First-principles data

With r2SCAN+rVV10, we obtain for Sr₃Zn₂Sb₄ (C2/m, monoclinic) (remark: another defect is cheaper) an energy of the cheapest swap of two unlike atoms of 2.04 eV. With r²SCAN, we obtain for Fe₅RhGa₆ (Cmmm, orthorhombic) an energy of the cheapest swap of two unlike atoms of -0.09 eV. With r²SCAN, we obtain for Dy3Cu4Sn4 (Immm) an energy of the cheapest swap of two unlike atoms of 1.32 eV. Calculations on MoSi2-type FeAl2 (I4/mmm) with r²SCAN yield an energy of the cheapest swap of two unlike atoms of 1.98 eV. Calculations on GdPt₂In₅Sn₂ (I4/mmm, tetragonal) with r²SCAN yield an energy of the cheapest swap of two unlike atoms of -0.10 eV. Calculations on ErRh₄Ge₆ (I4̄2m, tetragonal) with r²SCAN yield an energy of the cheapest swap of two unlike atoms of 2.37 eV. With r²SCAN, we obtain for stannite copper cadmium germanium sulfide an energy of the cheapest swap of two unlike atoms of 0.38 eV. Calculations on KCuTe (P6₃/mmc, hexagonal) with r²SCAN (remark: another defect is cheaper) yield an energy of the cheapest swap of two unlike atoms of 2.44 eV. With r2SCAN+U+rVV10, we obtain for MgNbOF₅·4H₂O (P2₁, monoclinic) an energy of the cheapest swap of two unlike atoms of 1.94 eV. Calculations on B2 FeCo with r²SCAN yield an energy of the cheapest swap of two unlike atoms of 0.73 eV. Calculations on LaMg₂Si₂ (P4/mmm, tetragonal) with r²SCAN yield an energy of the cheapest swap of two unlike atoms of 2.37 eV. Calculations on Ni3Al15Ge4 (Im-3m) with r²SCAN yield an energy of the cheapest swap of two unlike atoms of 0.58 eV. With r²SCAN, we obtain for CdInSbTe (R3m) an energy of the cheapest swap of two unlike atoms of 0.44 eV. Calculations on β1-trinickel silicide with r²SCAN yield an energy of the cheapest swap of two unlike atoms of 1.54 eV. Calculations on HgCd2S3 (Cc) with r2SCAN+rVV10 yield an energy of the cheapest swap of two unlike atoms of 0.00 eV. With r²SCAN, we obtain for TlPrS₂ (R3̄m, rhombohedral) an energy of the cheapest swap of two unlike atoms of 1.78 eV. Calculations on Ni7Si3 (C2/m) with r2SCAN+rVV10 yield an energy of the cheapest swap of two unlike atoms of 1.38 eV. With r²SCAN, we obtain for Fe₆CoAl (P4/mmm, tetragonal) an energy of the cheapest swap of two unlike atoms of -0.17 eV. With r2SCAN+rVV10, we obtain for BaTe₂ (barium ditelluride) (I4/mcm, tetragonal) an energy of the cheapest swap of two unlike atoms of 3.44 eV. With r²SCAN, we obtain for MnPdAs (P6̄2m, hexagonal) an energy of the cheapest swap of two unlike atoms of 0.21 eV. Calculations on Cu₂MgSiSe₄ (Pmn2₁, orthorhombic) with r2SCAN+rVV10 yield an energy of the cheapest swap of two unlike atoms of 0.27 eV. With r²SCAN, we obtain for LaNi₄Rh (Cmmm, orthorhombic) an energy of the cheapest swap of two unlike atoms of 0.22 eV. Calculations on Ho₂GaSi (P2₁/m, monoclinic) with r²SCAN yield an energy of the cheapest swap of two unlike atoms of 0.07 eV. Calculations on MgAl₂Te₄ (I4̄, tetragonal) with r²SCAN yield an energy of the cheapest swap of two unlike atoms of 0.46 eV.